Calculated properties

| crystal | space group | case | lab value | functional | remark | result |
|---|---|---|---|---|---|---|
| trigonal AsSeCl | P3m1, #156 | - | - | SG4 | doubtful | mean electronic relative permittivity 9.853; long-wavelength refractive index (mean over directions) 3.139 |
| monoclinic Nb6C2ON3 | Cm, #8 | biaxially strained by -2.4% in the (001) plane | - | SevenNet-l3i5 (machine-learned potential) | - | lowest optical phonon at the zone centre (negative if imaginary) 128.1 cm⁻¹ |
| trigonal AlInWO6 | P312, #149 | biaxially strained by -2% in the (10-10) plane | - | WC | - | calculated band gap 2.29 eV |
| rhombohedral Rb3AuC4N4 | R3c, #161 | - | - | PBEsol | - | volume 22.1 Å³ per atom |
| FeCu5Pt2 | I4/mmm | - | - | r2SCAN+rVV10 | not the ground state | net moment 0.47 μB per atom |
| anatase TiO2 | - | - | electronic permittivity 6.25 (anatase, at 600 nm), refractive index 2.52 (anatase), size of the birefringence 0.07 (anatase, single crystal, at 589 nm) | r2SCAN+D3(BJ) | - | lowest optical phonon at the zone centre (negative if imaginary) 143.4 cm⁻¹; mean electronic relative permittivity 6.007; long-wavelength refractive index (mean over directions) 2.451; birefringence (extraordinary less ordinary index) -0.093 |
| tetragonal HfIrAuSn | I-4m2, #119 | - | - | LDA | - | density of states within about 0.2 eV of the Fermi level 0.390 states/eV per atom; mean Fermi velocity 3.043 10⁵ m/s |
| cubic MgZrIrTl | F-43m, #216 | - | - | r2SCAN+rVV10 | - | mean electron mass 1.07 electron masses |
| tetragonal ScTiNi4Al2 | P4/mmm, #123 | - | - | PET-OMat-S (machine-learned potential) | - | bulk modulus 147 GPa |
| rhombohedral Li4BaSb2 | R-3m, #166 | - | - | PBEsol | - | mean electron mass 0.37 electron masses |
| Ir7Zn | Fm-3m | - | - | PET-MAD-S 1.6 (machine-learned potential) | - | bulk modulus 271 GPa |
| orthorhombic VNbSiGe | Pmm2, #25 | in the unit cell of TiNbSiGe | - | PBEsol | - | mean distance to the nearest neighbour 2.635 Å; mean distance from the V site to its 12 nearest neighbours 2.832 Å |